Calculated properties

r²SCAN + Landauer transport predicts that the C54 TiSi2(001) / CsCl-type RhAl(110) junction (lowermost crystal listed first, lattice-matched at 5:8 surface cells with up to 1% strain, close-packed rows rotated in plane by 23° from the preceding crystal's, axes a, b, c in order of increasing length) (remark: this method missed its lab check on sharp joins of pure metals; an idealized interface) has an ASR (area-specific resistance) of 4.76 fΩ m², an average electron reflection probability R from the lower TiSi<sub>2</sub> side of 72.5 %, an average reflection probability of electrons arriving from the overlying RhAl of 65.1 % and a G/A (Landauer) of 0.1447 ×10¹⁵ S/m². LAK + Landauer transport gives the C54 TiSi2(001) / 7.7 Cl atoms per nm² / bcc Mo(110) junction (lowermost crystal listed first, lattice-matched at 4:11 surface cells with up to 2% strain, close-packed rows rotated in plane by 13° from the preceding crystal's, axes a, b, c in order of increasing length) (remark: the same calculation in r2SCAN missed its lab check on sharp joins of pure metals; an idealized interface; a lower structure may exist) an ASR (area-specific resistance) of 3.54 fΩ m², an average electron reflection probability R from the lower TiSi<sub>2</sub> side of 62.1 %, a mean probability of electron backscattering into the upper Mo for incidence from that side of 81.6 % and a G/A (Landauer) of 0.2027 ×10¹⁵ S/m². PBEsol + Landauer transport gives the Σ73 (11 5 0)[001] symmetric tilt grain boundary in bcc W (remark: the same calculation in r2SCAN missed its lab check) an ASR (area-specific resistance) of 1.22 fΩ m², an average probability of electron reflection of 53.3 % and a G/A (Landauer) of 0.4380 ×10¹⁵ S/m². r²SCAN + Landauer transport predicts that the bcc Mo(110) / 1 atomic plane of hcp Ru(0001) / bcc Mo(110) junction (bottom-to-top order, 14:15:14 commensurate interface supercell (surface cells per layer), max. strain 1.8%, layer-to-layer twist of close-packed rows 11°, then 11°) (remark: this method missed its lab check on sharp joins of pure metals; an idealized interface; a layer is distorted or partly rebuilt) has an ASR (area-specific resistance) of 0.765 fΩ m², an average probability of electron reflection of 47.2 % and a G/A (Landauer) of 0.6179 ×10¹⁵ S/m².